Q: What does a learned potential, quasi-harmonic to first order, on a structure that the potential relaxed and DFT didn't give for Ca4FeO5 (space group R-3m)?
A: The thermal expansion coefficient along the c axis at 300 K from a machine-learned potential is 14.3 10⁻⁶/K.

Q: What does a learned potential, quasi-harmonic to first order, on a structure that the potential relaxed and DFT didn't give for cubic zinc molybdenum oxide (ZnMoO4) (space group #227)?
A: The thermal expansion coefficient along the c axis at 300 K from a machine-learned potential is -1.5 10⁻⁶/K.

Task: estimate the a learned potential, quasi-harmonic to first order, on a structure that the potential relaxed and DFT didn't result for trigonal Pb6Mg2Ge11O30 (space group #143).
Answer: thermal expansion coefficient along the c axis at 300 K from a machine-learned potential 6.9 10⁻⁶/K

Task: estimate the a learned potential, quasi-harmonic to first order, on a structure that the potential relaxed and DFT didn't result for Cr2WO6 (space group P-31m).
Answer: thermal expansion coefficient along the c axis at 300 K from a machine-learned potential 5.2 10⁻⁶/K